Simulation summary

We ran r2SCAN with a full core hole on an O atom (of a hydroxyl; neighbours Ga at 1.88 Å (which has 4 O), In at 2.18 Å (6 O); H at 0.997 Å; 1.0 Å from the defect) at interstitial H (charge +1; as a hydroxyl; nearest metals Ga at 2.3 Å, In at 2.5 Å, In at 2.8 Å, In at 3.1 Å and Zn at 3.2 Å) in amorphous InGaZnO4 quenched at 3 K/ps (spectral broadening 1 eV, measured ZnO peak used as the energy calibration standard) (remark: such values missed their lab check; a learned potential made the glass) and found that its onset of the O K-edge absorption (where the cross-section reaches 0.25 Mb) is 533.34 eV, its centroid of the O K-edge absorption (over 528 to 548 eV) is 539.55 eV, its peak energy of the O K-edge absorption (1st of 2 peaks) is 534.8 eV and its peak energy of the O K-edge absorption (2nd of 2 peaks) is 539.9 eV.
We ran DD-PBE0 on HSE06 geometries on Hf on Al's site next to a vacancy of Al in wurtzite AlN (space group P63mc) (charge -1, spin 1/2, about C1 symmetry, nucleus: Al with 4 N at 1.87 to 1.89 Å, 1.89 Å from the atom with the most spin) (remark: the sign means little, as η is near 1) and found that its quadrupole coupling eQVzz/h of ²⁷Al is -4.37 MHz.
When the band of the Si-O stretch of OH bonded to Si (mixed with the motion of the slab's own bonds; the higher in wavenumber of 2 such; 4 modes per cell) at the reacting site before the step O-H* + O-MoOCl3* → (O)2MoOCl2* + HCl (earlier: MoOCl4 binds at O-H and loses Cl as HCl) on amorphous SiO2 with a surface OH density of 4.1 nm⁻² (in-plane cell area of 1.5 nm²) is calculated with rev-vdW-DF2 (remark: one small patch, and a learned potential made the glass), the mean length of the stretching bonds is 1.614 Å.
When an extra Ni atom in amorphous sp²-bonded BN (charge +1, mean over cells' lowest sites) is calculated with DFT-r2SCAN (remark: the glass is a bond-switching model), the Bader charge of Ni is 0.71 e and the net spin moment is 1 μB.